CH3CH2CH2CH2 adsorbed on Co(0001) by r2SCAN+rVV10//rev-vdW-DF2 (remark: the same calculation in rev-vdW-DF2 missed its lab check) → E_f (vs. CH4(g), H2(g)) 2.07 eV
SiH4/(2×1)-O/Mo(110) with half a monolayer of threefold-site O, associative (non-dissociative) adsorption at 0.89 nm⁻² by r2SCAN+rVV10 (remark: at best metastable, as a reacted form is lower in r2SCAN+rVV10) → adsorption-induced deformation energy of the surface 0.09 eV, adsorbate preparation energy 0.09 eV, interaction term of the adsorption energy, with adsorbate and surface in their deformed geometries -0.61 eV, E_ads,nl (nonlocal dispersion part of the adsorption energy) -0.23 eV, ΔZPE_ads 0.04 eV, harmonic wavenumber of the highest-frequency adsorbate mode 2287 1/cm
rutile TiO2, copper at an interstitial site by r2SCAN with HSE06 band edges (remark: a lower state may be missing; less sure for a partly filled d or f shell; the host's gap is unsure) → (3+/2+) charge transition level above the VBM 1.10 eV, (3+/2+) charge transition level below the CBM 2.28 eV, (2+/+) charge transition level above the VBM 2.20 eV, (2+/+) charge transition level below the CBM 1.18 eV
orthorhombic HfO2(100) on amorphous SiO2, added O atom (bonded to 2 Si at 1.60 to 1.66 Å with an angle of 130°; 4.1 Å into the amorphous SiO2 from the interface) at interstitial O (charge -2; 4.1 Å into the amorphous SiO2 from the interface) in a stack by PBEsol ΔSCF on HSE06 geometries (remark: atoms' shifts narrowly missed their lab check; one small model of the interface; atoms move off their sites; includes this model's interface dipole; not converged with the cell's size) → core-level O 1s binding-energy shift (relative to the mean line inside the orthorhombic HfO2 without the defect) 0.14 eV, initial-state part of the O 1s shift (relative to the mean line inside the orthorhombic HfO2 without the defect) -1.42 eV
O-site N dopant in low-density a-InGaZnO4 (5.53 g/cc), fourfold O site in the pristine host, with Ga at 1.88 Å and Zn at 1.96, 2.03 and 2.12 Å by r²SCAN (remark: a learned potential made the glass; not checked against measurements, and a related check on crystals missed; one site in one model; includes a lasting rearrangement of the glass) → (+/-) charge transition level above the VBM 0.69 eV
a-SiC:H (42 at.% H, Si40C44H60), reaction Si-Si + H2O → Si-OH + H-Si of one molecule with one Si-Si bond, at one 2.49 Å bond picked for a low product, with the attacked Si bonded to 1 H, 2 C and 1 Si, and the leaving Si to 3 C and 1 Si at angles of 98°, 107° and 135° to the bond by PBE0-D3(BJ) on r2SCAN+rVV10 geometries (remark: the same calculation in r2SCAN+rVV10 missed its lab check on reaction energies; the glass is a bond-switching model) → ΔE_rxn (vs. free molecule + empty glass, negative = favourable) -1.42 eV
OH-terminated amorphous HfO2 (6.7 OH nm⁻²), surface Hf atom (bonded to 6 O, and to C of the adsorbate; 3.2 Å below the adsorbate-free surface's top heavy atom) beside intact adsorbed 1,3-dimethylimidazol-2-ylidene, θ = 0.84 nm⁻² by r2SCAN on r2SCAN+rVV10 geometries (remark: one small patch, and a learned potential made the glass) → Bader atomic charge q(Hf) in the electronic ground state 2.62 e, Bader charge on Hf in the core-hole state, including the charge of the hole 2.74 e
Si4O5N2 on (001)-oriented Si, Si dangling bond (backed by three Si, a model of the Pb1 centre) with added F near the interface, d_int = 1.1 Å (in Si, from interface #2) by r²SCAN (remark: one site in one model; the site was built around H, so may be tight; a lower structure may be missing; not checked against measurements) → F binding energy for a Fermi level at the top of the Si valence band, measured from interstitial F lying 5.3 Å into the Si (positive means bound) 2.12 eV, fluorine binding energy relative to its interstitial position 5.3 Å into the silicon (Fermi energy at the centre of the Si band gap, positive if favourable) 2.50 eV, binding energy relative to interstitial F at a depth of 5.3 Å in the Si (positive if bound) with the Fermi level at the Si conduction band minimum 2.69 eV